Calculated properties

[LDA] monoclinic Y4HfTi2SnO14 (C2/m, no. 12): average electron effective mass = 1.54 m_e
[LAK] TiRuO3 (R3c): average electron effective mass = 1.43 m_e
[PBEsol] Ca8Bi4SO (Cmmm): average electron effective mass = 0.23 m_e
[TPSS] monoclinic ordered SnS0.5Se1.5 (Cm, no. 8) (remark: doubtful): average electron effective mass = 0.34 m_e
[r²SCAN+D3(BJ)] Na3BSe2S (Cc): average electron effective mass = 1.45 m_e
[LDA] triclinic YInSiGeO7 (P1, no. 1): average electron effective mass = 0.40 m_e
[PBE] Cs2SnCl2I4 (I4/mmm): average electron effective mass = 0.33 m_e
[r²SCAN+rVV10] SrPb2MgNb2O9 (P-3m1): average electron effective mass = 0.72 m_e
[LDA] trigonal ScSnGeSbSe5 (P3m1, no. 156): average electron effective mass = 0.53 m_e
[WC] SnGeSTe (Cm): average electron effective mass = 0.26 m_e
[mBJ] cubic potassium hexafluoropalladate(IV) (Fm-3m, no. 225): average electron effective mass = 3.81 m_e
[PBEsol] monoclinic Cd9ZnHg2S12 (Cm, no. 8): average electron effective mass = 0.10 m_e
[rev-vdW-DF2] BN (Fmm2), sheet, 3 layers: average electron effective mass = 0.43 m_e
[AM05] rhombohedral scandium aluminate (R3c, no. 161) (remark: doubtful): average electron effective mass = 2.68 m_e
[LAK] triclinic Li4Sc2BiSbS8 (P-1, no. 2): average electron effective mass = 0.92 m_e
[PBE+D3(BJ)] orthorhombic SnSSe (Pmn21, no. 31), freestanding sheet, 1 ML (remark: doubtful): average electron effective mass = 0.34 m_e
[PBE+D3(BJ)] monoclinic SnPtS2Se2 (Pm, no. 6), freestanding sheet, 1 ML (remark: doubtful): average electron effective mass = 0.47 m_e
[r2SCAN] monoclinic ordered In0.25Al0.5Ga0.25As0.75Sb0.25 (Cm, no. 8) (remark: doubtful): average electron effective mass = 0.18 m_e
[rev-vdW-DF2] monoclinic ordered PbS0.25Se0.5Te0.25 (Cm, no. 8): average electron effective mass = 0.15 m_e
[GLLB-SC] tetragonal ordered Cd0.5Mg0.25Zn0.25Te (I-4, no. 82): average electron effective mass = 0.12 m_e
[PBEsol] tetragonal ordered Hf0.5Zr0.5Ge0.5Si0.5O4 (I-4, no. 82): average electron effective mass = 1.47 m_e
[LDA] tetragonal ordered K1.5Na0.5Te (P-4m2, no. 115): average electron effective mass = 0.26 m_e
[SCAN] monoclinic Al5GaP2As3Sb (Cm, no. 8): average electron effective mass = 0.32 m_e
[LDA] monoclinic ScGaO3 (C2/m, no. 12): average electron effective mass = 0.44 m_e
[PBEsol] orthorhombic ordered Cd0.75Zn0.25S0.5Se0.5 (Pmm2, no. 25): average electron effective mass = 0.09 m_e
[PBEsol] trigonal Al2InF9 (P-3m1, no. 164): average electron effective mass = 0.61 m_e
[GLLB-SC] monoclinic ordered Sn1.5Ge0.5SiN4 (Pm, no. 6): average electron effective mass = 0.26 m_e
[PBE+D3(BJ)] monoclinic In3Al3S2Se4 (Cm, no. 8) (remark: doubtful): average electron effective mass = 0.39 m_e
[PBE] monoclinic ordered AlP0.125As0.875 (Cm, no. 8) (remark: doubtful): average electron effective mass = 0.33 m_e
[LDA] CdI2-type hafnium disulphide, freestanding sheet, 3-layer: average electron effective mass = 0.42 m_e
[GLLB-SC] Sb4SeTe5 (Cm): average electron effective mass = 0.16 m_e
[PBEsol] triclinic InGa3AlBP6 (P1, no. 1): average electron effective mass = 0.36 m_e